Simulation summary

Formula & Symmetry & Case & Method & Remark & Result \\
\hline
Zn/Hf co-substituted wurtzite GaN with cation-site fractions of 8.33% Zn and 8.33% Hf & - & (0001) film at +2% biaxial strain, one quasi-random Ga40Zn4Hf4N48 cell, uniform polarization reversal through the layered hexagonal structure & LDA & not checked against measurements & ferroelectric switching barrier 356.8 meV per formula unit; ΔE between final and initial polarization states, E_final − E_initial, with dopants kept on their original sites -1.6 meV per formula unit; half the switched polarization along c 121.0 μC cm⁻² \\
HfO2 & Pca21 & Zr on Hf's site next to a vacancy of O, charge -1, spin 1/2, on the O site with 4 Hf at a mean 2.18 Å, about C1 symmetry, nucleus: Zr with 6 O at 2.10 to 2.42 Å, part of the defect and with the most spin & HSE & hardly checked against measurements for such a metal; much of the isotropic part may be the PAW potential's error; the isotropic part is numerically unsure by about 3 MHz; the electron may be partly the host's own; the orbital term is left out, and may be large; the isotropic part lacks core polarization & ⁹¹Zr Fermi contact term A_iso 45.7 MHz \\
amorphous phase of InGaZnO4 (3 K/ps quench) & - & O atom (bonded to 1 In and 2 Ga; 3.63 Å from the defect) at an O vacancy holding one H (charge -1; as H on metal; the missing O was bonded to 1 In, 1 Ga and 1 Zn; nearest metals Ga at 1.6 Å, In at 1.9 Å, Zn at 1.9 Å, Ga at 3.2 Å and In at 3.5 Å) & r²SCAN & such values missed their lab check; a learned potential made the glass; metals trap two of the electrons, and in HSE06 such forms are almost never as stable as charge +1; includes a lasting rearrangement of the glass & ¹⁷O QCC (C_Q) 5.76 MHz; quadrupolar asymmetry parameter η_Q 0.53 \\
In occupying one Al site near the interface between (001)-oriented bixbyite In2O3 and an amorphous Al2O3 overlayer & - & 1.7 Å into the amorphous Al2O3 from interface 1, at a site bonded to 4 O & HISS & one site in one model; shallow levels aren't counted & lowest-energy charge state throughout the gap of In2O3 (bixbyite) 0.00 e \\
In-Ga-Zn oxide (amorphous, 1:4:1 metal atomic ratio) & - & Ga atom (bonded to 4 O; to 5 O without the defect; 2.23 Å from the defect) at an O vacancy (charge +2; the missing O was bonded to 1 In and 3 Ga; nearest metals Ga at 2.1 Å, Ga at 2.2 Å, Ga at 2.3 Å, In at 2.5 Å and Ga at 3.1 Å) & r²SCAN & such values missed their lab check; a learned potential made the glass; includes a lasting rearrangement of the glass & nuclear quadrupole coupling constant C_Q of ⁷¹Ga 11.6 MHz; quadrupolar asymmetry parameter η_Q 0.89 \\
the aqueous cleavage of the Si-O bond of Si(OH)3-OSiH3 (a cluster model of SiO2) by HF2⁻ & - & 4 further explicit waters, etchant at 1 mol/L, associative path & PBE0-D3(BJ)/SMD//B3LYP-D4 & this method missed its lab check & ΔG(separated reactants → intermediate adduct) at 25 °C 27.0 kJ/mol \\
Fe on Ga's site near the interface of amorphous SiO2 on amorphous InGaZnO4 & - & 2.6 Å into the amorphous InGaZnO4 from interface 1 & TASK & one site in one model; one charge is only metastable; the glass itself may hold the carrier & (+2/+1) charge transition level above the VBM of amorphous InGaZnO4 -0.40 eV; (+1/0) charge transition level above the VBM of amorphous InGaZnO4 -0.02 eV \\
Mo2C & Pbcn & Nb atom occupying a Mo lattice site, rich limits set by the pure elements or spontaneous vacancies, ignoring other compounds & PBEsol on r²SCAN geometries & not checked against measurements & Nb impurity formation energy in the Mo-rich limit, referenced to bulk Nb -0.67 eV; Nb impurity formation energy in the C-rich limit, referenced to bulk Nb -0.98 eV \\
surface reaction Al(CH3)3* + CuI* → Al(CH3)3I* + Cu* on an Al/Cu-terminated θ-CuAl2(101) slab & - & - & harmonic transition-state theory on rev-vdW-DF2 & this method missed its lab check on barriers; the surface itself rearranges; no saddle was found on the path; further bonds break past the saddle & log10 of the site-normalized forward rate constant in s⁻¹ at unit coverages, 200 °C 10.3; log10 of the site-normalized forward rate constant in s⁻¹ at unit coverages, 300 °C 10.9; log10 of the site-normalized forward rate constant in s⁻¹ at unit coverages, 400 °C 11.3; 300 °C reverse rate constant per site at unit coverages, log10(k/s⁻¹) 13.1 \\
amorphous Ga-Zn oxide (Ga:Zn = 1:5) & - & Zn atom (bonded to 3 O and 1 H; to 4 O without the defect; 1.86 Å from the defect) at an O vacancy holding two H (charge +2; as one H on metal and a hydroxyl; the missing O was bonded to 1 Ga and 3 Zn; nearest metals Ga at 1.8 Å, Zn at 1.9 Å, Zn at 2.5 Å, Ga at 3.2 Å and Zn at 3.2 Å) & r²SCAN & not checked against measurements; a learned potential made the glass; without the cell's charged background, about 0.2 eV higher per unit of positive charge; with the core hole its sign may differ & initial-state contribution to the Zn 1s binding energy shift from the average over Zn atoms in the defect-free film 1.02 eV; initial-state Zn 1s core-level shift (CLS) from the same atom's binding energy in the pristine structure 0.61 eV \\
rutile SnO2 & - & Tc atom occupying a Sn lattice site, charge +1, spin 1, about C2h symmetry, nucleus: Sn with 6 O at 2.06 to 2.10 Å, 3.73 Å from the atom with the most spin, mean of 2 alike & r²SCAN on HSE06 geometries & - & site spin magnetisation (Voronoi-cell integration) 0.003 electrons \\
gaseous SnF(OH)3 & - & name: fluorotrihydroxotin & G0W0@ωB97X-D3(BJ)//ωB97X-D3(BJ) & not checked against measurements & negative of the energy of occupied level 2 relative to vacuum, counted from the highest, degenerate levels grouped 12.8 eV; negative of the energy of occupied level 3 relative to vacuum, counted from the highest, degenerate levels grouped 13.3 eV; negative of the energy of occupied level 4 relative to vacuum, counted from the highest, degenerate levels grouped 14.0 eV; negative of the energy of occupied level 5 relative to vacuum, counted from the highest, degenerate levels grouped 14.9 eV; negative of the energy of occupied level 6 relative to vacuum, counted from the highest, degenerate levels grouped 16.2 eV; negative of the energy of occupied level 7 relative to vacuum, counted from the highest, degenerate levels grouped 17.3 eV \\